First-principles data

ordered In$_{0.6}$Al$_{0.4}$Sb in No. 119, Va$_{\mathrm{In}}^{×}$ (site 1 of 2), 30-atom simulation cell; r2SCAN; mean outward displacement of first-shell atoms from the defect site: -0.417 Å; maximum host-atom displacement: 0.424 Å
Al$_2$CoFe, (110) film, roughly 8 Å in thickness, outermost Co sites occupied by Pt; r2SCAN; computed E$_g$: 0.00 eV
Ag$_4$Mg$_2$Sr, (100) film, slab thickness of about 11 Å, indexed in the ordered cell, Ag atoms nearest the surface replaced with Au; r2SCAN (remark: doubtful); DOS near E$_F$ (about ±0.2 eV): 0.416 states/eV per atom
Al$_5$Cu$_2$Ag$_3$ in No. 8, Zn$_{\mathrm{Al}}$ (next to 1 Ag, 6 Al and 5 Cu), 1 out of 15; r2SCAN; DOS near E$_F$ (about ±0.4 eV): 0.226 states/eV per atom
Ba3Au in R-3m, (11-20) surface, 11.5 Å film; LDA; workfunction: 1.53 eV
ordered Sn$_{0.5}$Ge$_{0.5}$ in No. 8, Va$_{\mathrm{Ge}}^{×}$ (next to 2 Ge and 2 Sn), 36-atom supercell, Sn-rich conditions; SG4 (remark: doubtful: it includes the strain energy of another functional's geometry); E$_{form}$: 1.39 eV
Zr6CoSn2 in P-62m, neutral Zr vacancy (14-fold site), 27-atom cell; PBEsol; DOS near E$_F$ (about ±0.4 eV): 1.035 states/eV per atom
BaAgCuAs2 in P4/nmm; HSE03; mean atomic volume: 21.6 Å^3/atom
Sr2Si in Pnma, (110) surface, 6.4 Å film; PBEsol; workfunction: 2.53 eV
TiRh2Ni in P4/mmm; LDA; DOS near E$_F$ (about ±0.4 eV): 0.942 states/eV per atom
sodium strontium orthoborate in No. 12; B1WC; computed E$_g$: 5.35 eV
InSbNb$_2$O$_8$ in No. 5; MACE-MPA-0 (machine-learned potential) (remark: doubtful: the cell and its end members may not have kept one structure); enthalpy of mixing ΔH$_{mix}$ from the C2/c end members InNbO$_4$ and SbNbO$_4$: 12.41 meV atom⁻¹
NbHf$_2$ScO$_8$ in No. 5, F$_{\mathrm{O}}$ (4-fold site), 1 out of 16; HSE06; computed widest DOS gap near the Fermi level E$_F$: 2.883 eV; computed HOMO-LUMO energy gap ΔE$_{HL}$: 1.622 eV; net magnetic moment of the simulation cell (spin only): 1 μB
Ga$_3$N$_2$P in No. 36, (110)-oriented surface, 10.2 Å slab; LDA (remark: doubtful: it includes the strain energy of another functional's geometry); surface energy: 1.28 J/m²
ZrY$_3$As$_4$ in No. 65; HSE06; DOS near E$_F$ (about ±0.4 eV): 0.212 states/eV per atom
MgScGaSe4 in P222; LDA (remark: doubtful: it includes the strain energy of another functional's geometry); enthalpy of mixing ΔH$_{mix}$ from the P$\bar{4}$2m end members MgSc$_2$Se$_4$ and MgGa$_2$Se$_4$: 21.41 meV atom⁻¹